{"compound": "K2LiNbO4", "space_group": "C2/m", "method": "DFT (r2SCAN)", "theoretical direct band gap [eV]": 4.84}
{"compound": "Cs3SbTe3", "space_group": "R3m", "method": "hybrid DFT (HSE06)", "theoretical direct band gap [eV]": 1.88}
{"compound": "Ge₂As₂Te", "space_group": "#9", "method": "hybrid DFT (HSE06)", "theoretical direct band gap [eV]": 0.86}
{"compound": "ZrSCl₆", "space_group": "#2", "method": "hybrid DFT (HSE06)", "theoretical direct band gap [eV]": 3.90}
{"compound": "Hg₃TeF₆", "space_group": "#1", "method": "rev-vdW-DF2", "theoretical direct band gap [eV]": 2.02}
{"compound": "ZnSrPH", "space_group": "#129", "method": "hybrid DFT (HSE06)", "theoretical direct band gap [eV]": 1.61, "ρ [g cm⁻³]": 4.27, "energy relative to competing phases [meV/atom]": 44}
{"compound": "PdLi₂SiO₄", "space_group": "#129", "method": "DFT (r2SCAN)", "theoretical direct band gap [eV]": 1.87}
{"compound": "platinum oxide PtO₂", "space_group": "#12", "method": "hybrid DFT (HSE06)", "theoretical direct band gap [eV]": 2.54}
{"compound": "YInS2", "space_group": "P-3m1", "method": "hybrid DFT (HSE06)", "theoretical direct band gap [eV]": 2.24}
{"compound": "Sc2SeS2", "space_group": "Immm", "method": "hybrid DFT (HSE06)", "theoretical direct band gap [eV]": 2.57}
{"compound": "tetragonal SnZnNa₂S₄", "method": "hybrid DFT (HSE06)", "theoretical direct band gap [eV]": 3.10, "expt.": "band gap 3.1 eV (tetragonal)"}
{"compound": "Sr(OH)2", "space_group": "P-3m1", "method": "hybrid DFT (HSE06)", "theoretical direct band gap [eV]": 5.60}
{"compound": "rubidium mercury tin fluoride Rb₄Hg₃Sn₃F₁₈", "space_group": "#12", "method": "hybrid DFT (HSE06)", "theoretical direct band gap [eV]": 3.36}
{"compound": "Na₅O₂Cl", "space_group": "#160", "method": "hybrid DFT (HSE06)", "theoretical direct band gap [eV]": 2.59}
{"compound": "thallium silver scandium chloride Tl₂AgScCl₆", "space_group": "#12", "method": "hybrid DFT (HSE06)", "theoretical direct band gap [eV]": 4.59}
{"compound": "SrO", "space_group": "P63/mmc", "method": "hybrid DFT (HSE06)", "theoretical direct band gap [eV]": 4.57, "expt.": "SrO (NaCl type, Fm-3m): smallest direct gap 5.79 eV (single crystal, 2 K, direct gap at X point)"}